Calculated properties

[r2SCAN+rVV10] MnTlF6 [#148]: average DOS within approximately ±0.2 eV of the Fermi level = 0.338 states/eV per atom, electron spin polarization in an energy window around E_F = 100 %, max. atomic spin moment m_s = 3.420 Bohr magnetons
[SevenNet-0 (machine-learned potential)] CuTiZr2 [#123], +3% biaxial strain in (100), no Poisson relaxation: lowest optical phonon frequency at Γ (imaginary shown as negative) = 62.72 cm^-1
[vdW-DF-cx] Ba3HfSn2O9 [P-3m1]: electron effective mass = 0.27 m₀
[r2SCAN] yttrium sulfide [#70] (remark: without LO-TO splitting): ω_max(Γ) = 330 cm^-1
[GW (G₀W₀@HSE06)] Ruddlesden-Popper barium orthostannate [#139], +0.5% uniaxial strain parallel to [001]: theoretical E_g = 5.08 eV
[Stillinger-Weber (force field)] HgCdS2 [Cm] (remark: without LO-TO splitting): ω_max(Γ) = 370 cm^-1
[r2SCAN+D3(BJ)] Sn2PtS4Se2 [C2/m]: hole effective mass m_h* harmonically averaged over directions = 0.490 m₀
[r2SCAN] GaW2C [#160]: enthalpy of formation = 0.08 eV per atom
[r2SCAN] Zn6S3Se2Te [#156]: V/N = 22.1 A^3/atom
[PBEsol] MgGeP2 [I-42d] (remark: without LO-TO splitting): ω_max(Γ) = 381 cm^-1
[r2SCAN+rVV10] Ta2Se [#129], -2.4% uniaxial strain parallel to [110]: average DOS within approximately ±0.2 eV of the Fermi level = 0.612 states/eV per atom
[PBEsol+D3(BJ)] ordered BaS0.25Se0.75 [#65]: theoretical lowest direct band-gap energy E_dir = 1.869 eV
[HSE06] Co3Ni2Rh [#123] (remark: doubtful: it relaxed to a cell whose proportions differ from the given one's by over 8%; without LO-TO splitting): ω_max(Γ) = 271 cm^-1
[r2SCAN+rVV10] HgLi2I4 [#121], at 0.5 GPa: theoretical E_g = 2.33 eV
[vdW-DF2] MgGeSb2O8 [#12]: enthalpy of formation = -1.66 eV per atom
[Stillinger-Weber (force field)] Hg2Cd2SSeTe2 [#35] (remark: without LO-TO splitting): ω_max(Γ) = 331 cm^-1